{"compound": "Co₂Nb₄O₁₃", "space_group": "P-1", "method": "r²SCAN+U", "net spin moment [μB per atom]": 0.00}